Computed values

Crystal	Case	Functional	Remark	C_Q(¹⁷O) [MHz]	η (EFG)
non-crystalline InGaZnO₄ formed by cooling at 270 kelvin per picosecond	O atom (bonded to 1 In and 3 Zn; 2.71 Å from the defect) at an O vacancy holding one H (charge -1; as H on metal; the missing O was bonded to 1 In, 1 Ga and 2 Zn; nearest metals Zn at 1.8 Å, In at 2.0 Å, Ga at 2.2 Å, Zn at 2.3 Å and In at 3.4 Å)	r2SCAN meta-GGA	such values missed their lab check; a learned potential made the glass; it may ionize in a larger cell; metals trap two of the electrons, and in HSE06 such forms are almost never as stable as charge +1; includes a lasting rearrangement of the glass	1.89	0.51